We ran SCAN+rVV10 on a (110)-oriented Hf2VC3 surface (I4/mmm, No. 139) (9.0 Å thick) and found that its calculated band-gap energy is 0.00 eV. We ran HSE06 on a (100)-oriented NbPt6Ni2 surface (C2/m, No. 12) (11.0 Å thick) (remark: doubtful: it includes the strain energy of another functional's geometry) and found that its surface formation energy is 1.85 J/m². We ran r²SCAN on the (110) surface of RuIrO4 (I41md) (6.7 Å film) and found that its DOS within ~0.2 eV of E_F is 0.751 states/eV per atom. When Nb2Sn4S6Se5Cl (Cm, No. 8) (small pair separation) is calculated with rVV10 (remark: doubtful: the average over energy may be far from the value at the Fermi level itself, and can even change the other way), the DOS within ~0.4 eV of E_F is 0.228 states/eV per atom.